Simulation summary

[LDA] BiScSTe2 (No. 160), neutral Bi vacancy (VBi) (site 1 of 2), 30-atom cell: density of states within about 0.4 eV of the Fermi energy = 0.264 states/eV per atom
[PBEsol] Hf2TiNbN4 (No. 47), neutral Ti-on-Nb antisite (TiNb), 32-atom cell: density of states within about 0.4 eV of the Fermi energy = 0.394 states/eV per atom